Computed values

At the r2SCAN on r2SCAN+rVV10 geometries level, a C atom (bonded to 3 H and Si; one of 9 alike) of gaseous tris(trimethylsilyl)antimony (Sb(SiMe3)3) (free gas-phase molecule) shows a Bader charge of C (ground state) of -0.65 e, a Bader charge of C (with the core hole, counting its charge) of -1.36 e and a range of the initial-state C 1s shifts over the like atoms (highest less lowest) of 0.09 eV. According to HSE06-D3(BJ) on r2SCAN+rVV10 geometries, a bilayer of α-In2Se3-type In2S3 (fourfold side down) sliding from AbBcA BcCaB to AbBcA CaAbC stacking (stacking sequence read from the bottom up, capital letters denote anions) (remark: not checked against measurements; a layer's own planes slip at some shifts, so it may keep its form only by symmetry) has a change in the electrostatic potential step (vacuum above minus below) of -10.6 mV and a switchable 2D polarization (half the magnitude of the change in the vertical dipole per area) of 0.047 pC/m. At the DFT-r2SCAN level, Ru solute atom at an Ta lattice site, coherent TB on (112), in cubic elemental tantalum (Im-3m) (after a lateral shift from the ideal structure) (remark: not checked against measurements) shows a segregation energy (on the site nearest the fault plane, negative if bound) of 0.290 eV and a segregation energy (on the lowest site near the fault, negative if bound) of 0.100 eV. At the HSE06+rVV10 on r2SCAN+rVV10 geometries level, one Sn atom on free-standing monolayer 1H-WSe2 with two Se vacancies, one in each face and as close as they can be (remark: the same calculation in r2SCAN+rVV10 missed its lab check) shows a binding energy (at its deepest site, against the free atom, positive if bound) of 3.16 eV, an energy relative to the free atom (at the transition state for passing through) of -0.36 eV, an energy relative to an adatom on the pristine sheet (at its deepest site) of -2.17 eV and an energy relative to an adatom on the pristine sheet (at the transition state for passing through) of 0.62 eV.